Computed values

Formula & Case & Theory & Remark & Ground-state Bader charge of Cl [e] & Atoms-in-molecules (AIM) charge on Cl with the core vacancy present and its charge counted [e] & Extra electrons in the adsorbate's Bader volumes with the core hole relative to the ground state (overestimate of charge transfer) \\
\hline
(111)-oriented CoSi2 with a bare surface ending in the atomic planes Si, Co, Si & Cl atom (bonded to Ti; Cl-Ti 2.24 Å) of intact adsorbed TiCl4, θ = 0.91 nm⁻² & r2SCAN on r2SCAN+rVV10 geometries & at best metastable, as a reacted form is lower & -0.56 & 0.02 & 0.62 \\